DFT results

Calculations on the reaction Si-CH3 + CH3OH → Si-OCH3 + CH4 of one molecule with one Si-CH3 bond in a-SiCN:H with 39 at.% H (modeled as Si₃₆N₂₂C₂₈H₅₄) (at one 1.86 Å Si–C bond selected for a low-energy product, attacked Si coordinated by 1 H, 2 N and 1 C, leaving C by 3 H and 1 Si at 105°, 107° and 120° to that bond) with transition-state theory on r2SCAN+rVV10 (remark: not checked against measurements; the glass is a bond-switching model; no tunnelling or back reaction) yield a log10 prefactor (s⁻¹, incl. ZPE term, 25 °C) of 14.2, a log10 of the first-order rate constant in s⁻¹ at 400 °C for a molecule adjacent to the bond of -5.5, a log10 of the reaction rate per bond in s⁻¹ at 400 °C, in equilibrium with the gas at 1 bar of -11.7, a log10 prefactor (s⁻¹, incl. ZPE term, 400 °C) of 13.1, a log10 of the first-order rate constant in s⁻¹ at 900 °C for a molecule adjacent to the bond of 2.1 and a log10 of the reaction rate per bond in s⁻¹ at 900 °C, in equilibrium with the gas at 1 bar of -4.9.
Calculations on aniline adsorbed on amorphous HfO₂ bearing 6.7 fluorine atoms per square nanometer (1.19 nm² supercell) with HSE06-D3(BJ)//r2SCAN+rVV10 (remark: not checked against measurements; includes a rearrangement of the surface; one patch of a glass that a learned potential made; the slab has a lower form) yield an adsorption energy for molecular (undissociated) adsorption, negative if favourable of -1.63 eV.
With r2SCAN+rVV10, we obtain for the reaction GaCl3(g) → GaCl2* + Cl* (dissociative adsorption) at two neighbouring rebonded atoms at a step's foot (bare Si and bare Si) on Si(001)-(2×1) with SB steps having rebonded edges and H passivation away from the reaction site (4.73 nm² surface cell) (remark: not checked against measurements) an E_rxn (product vs. separated reactants) of -3.08 eV.
With rev-vdW-DF2, we obtain for PH adsorbed on Si-terminated hexagonal MoSi2(10-11) a Bader charge on the adsorbate (net) of -0.62 e, a ΔΦ (after minus before adsorption) at one adsorbate per 1.07 nm² of -0.20 eV and an ω_max of the adsorbate (harmonic) of 2228 cm-1.
Calculations on an In atom (bonded to 6 O; 3.71 Å from the defect) at an O vacancy holding one H (charge +1; as H on metal; the missing O was bonded to 1 In, 1 Ga and 2 Zn; nearest metals Ga at 2.0 Å, Zn at 2.2 Å, Zn at 2.4 Å, In at 3.0 Å and Ga at 3.1 Å) in amorphous InGaZnO4 with LAK on r2SCAN geometries (remark: such values missed their lab check, which had only other elements; a learned potential made the glass) yield a ¹¹⁵In quadrupolar coupling constant C_Q of -152 MHz.
With LAK, we obtain for Ni₂ScAl (space group Fm3̄m, no. 225) (remark: not checked against measurements) a G/A (ballistic) across (001) of 0.692 ×10¹⁵ S/m², a G/A (ballistic) across (110) of 0.829 ×10¹⁵ S/m², a G/A (ballistic) across (111) of 0.916 ×10¹⁵ S/m² and a direction-averaged specific Sharvin conductance of 0.828 ×10¹⁵ S/m².
Calculations on the gas-phase dissociation MgH(OiPr)⁻ → Mg(OiPr) + H⁻ with ωB97M-V//ωB97X-D3(BJ) (remark: not checked against measurements) yield a dissociation energy at 0 K of 2.43 eV.
Calculations on the gas-phase dissociative electron attachment e⁻ + IF5 → IF4 + F⁻ with B2GP-PLYP-D3(BJ)//ωB97X-D3(BJ) (remark: not checked against measurements) yield a 0 K thermochemical limit for the reaction of 0.32 eV.
Calculations on the reaction chain-C6* → CCCC* + C2* on Ir(111) (chain-C6: a chain of bare carbon atoms) with r2SCAN+rVV10//rev-vdW-DF2 (remark: the same calculation in rev-vdW-DF2 missed its lab check) yield a transition-state energy relative to the adsorbed reactant of 1.98 eV.
Calculations on the reaction WOI2* → WI2* + O* on W(110) with rev-vdW-DF2 (remark: this method puts whole depositions too far uphill; a bond is so stretched that an adsorbate may be little more than its pieces) yield a reaction energy at infinite separation of the adsorbed species of -0.65 eV.
Calculations on the sublimation 1/3 Al3(NMe2)3H6(s) → AlC2H8N(g) (molecular crystal in the P21/c structure, primitive cell of 4 formula units) with r2SCAN+rVV10//rev-vdW-DF2 (remark: the same calculation in rev-vdW-DF2 missed its lab check on differences between like compounds) yield a ΔE_sub (static, no vibrations) of 167.6 kJ mol⁻¹ and a molar enthalpy of sublimation at T = 298 K of 160.8 kJ mol⁻¹.
With r2SCAN, we obtain for Lu-substituted wurtzite GaN (8.33% cation-site substitution) ((0001) thin film under +1% biaxial strain, one quasirandom Ga₄₄Lu₄N₄₈ supercell) (remark: not checked against measurements) a k_t^2 of 3.9 %.
With PBEsol, we obtain for Sc-substituted wurtzite GaN (50% cation-site substitution) ((0001) film, -3% epitaxial strain, one Ga₂₄Sc₂₄N₄₈ SQS supercell, single-domain state) (remark: not checked against measurements) an elastic modulus C11 of 268 GPa, an elastic modulus C12 of 154 GPa, an elastic modulus C13 of 133 GPa, an elastic modulus C33 of 223 GPa and an elastic modulus C44 of 57 GPa.
With rev-vdW-DF2, we obtain for CH₃NHC(ads) → CH₃NC(ads) + H(ads) on the Ni(111) surface a N-H separation at the saddle point for the dissociating bond of 1.43 Å, a ν_imag of the transition state (magnitude, slab frozen) of 1390 cm-1, a net Bader charge of the adsorbate at the transition state of -0.35 e and a ΔZPE‡ (forward) of -0.20 eV.
Calculations on Hf(NEtMe)4 adsorbed on bare InP(110) (not dissociated, surface concentration 0.68E14 cm-2) with RPBE-D3//r2SCAN+rVV10 (remark: the same calculation in r2SCAN+rVV10 missed its lab check) yield an energy of adsorption, negative when adsorption is favorable of -1.52 eV.
Calculations on a C atom (in C2H5Zn; bonded to 3 H and C) of reacted ZnEt2 (split into C2H5Zn (on Co and Si) and C2H5 (on Si)) on bare CoSi2(111), ending in a Si-Co-Si trilayer (coverage 0.91 per nm²) with PBEsol ΔSCF on r2SCAN+rVV10 geometries (remark: its lab check passed, but had no case like this; other products may be lower) yield a C 1s core-level binding energy relative to E_F (calibrated against one experimental peak) of 283.82 eV.